Simulation summary

CsTaAs$_{2}$O$_{8}$ [C2/m, #12] (biaxial ε$_{∥}$ = +1%, (010) plane) was studied in HSE06+BSE, where its E$_{b}$ (lowest direct exciton) equals 1.216 eV, its lowest dipole-allowed exciton energy equals 3.990 eV and its RI at 589 nm (incl. excitons) equals 1.830.
Within vdW-DF2, niobium chromium nitride (Nb$_{5}$CrN$_{6}$) [C2/m, #12] (remark: not the ground state) is found to have a density of states within about 0.4 eV of the Fermi energy of 0.500 states/eV per atom, a spin polarization P close to the Fermi level of 10.17 % and a maximum atom-resolved spin moment of 2.356 μ_B.
Within MACE-MPA-0 (machine-learned potential), the Sc-Co-Pt-Pd compound Sc$_{4}$CoPt$_{2}$Pd [R-3m, #166] is found to have an average volume per atom of 17.2 Å³ per atom.
Within DD-r²SCANH, tin lanthanum tantalum oxide (Sn$_{2}$LaTaO$_{6}$) [R-3, #148] is found to have a calculated smallest direct gap of 4.208 eV and a median energy of optical transitions of 7.700 eV.